PBE+D3(BJ) gives a two-dimensional structure of ZrSnSe4 (zirconium tin selenide) (space group C2/m) (4L) a work function Φ of 5.83 eV.

DFT-PBE predicts that the (110) surface of fluorite-type PtGa2 (space group Fm-3m) (6.3 Å film) has a work function Φ of 4.52 eV.

DFT-PBE predicts that the (11-20) surface plane of intermetallic PtAgCu3 (space group R3m) (4.1 Å thick) has a work function Φ of 4.62 eV.

DFT-PBE predicts that a (110) surface slab of Ni (nickel) (roughly 9 Å in thickness, outermost Ni sites occupied by Co) has a work function Φ of 4.37 eV.

rev-vdW-DF2 gives the (110) surface plane of B2 RhY (space group Pm-3m) (14.4 Å thick) a work function Φ of 3.83 eV.

DFT-PBEsol gives the (010) surface plane of intermetallic TaMo (space group Cmmm) (14.0 Å thick) a work function Φ of 4.74 eV.

DFT-PBE predicts that a sheet of ZrTeSe (remark: doubtful) has a work function Φ of 4.84 eV.

MS2 predicts that a two-dimensional structure of NbSSe (space group P6_3mc) (2L) (remark: doubtful) has a work function Φ of 5.96 eV.

DFT-PBEsol gives the (100) surface plane of intermetallic CrFe4 (space group C2/m) (17.2 Å thick) a work function Φ of 4.21 eV.

DFT-PBEsol predicts that a (001) surface slab of intermetallic PtCu4 (approximately 13 Å thick, {110} in cubic notation, with gold replacing the outermost copper) has a work function Φ of 5.13 eV.

DFT-PBEsol predicts that the (11-20) surface plane of CSi7 (space group R3m) (7.3 Å thick) has a work function Φ of 4.98 eV.

DFT-PBE predicts that the (100) surface plane of PtPdGe2 (platinum palladium germanide) (space group Pmn2_1) (9.1 Å thick) has a work function Φ of 4.74 eV.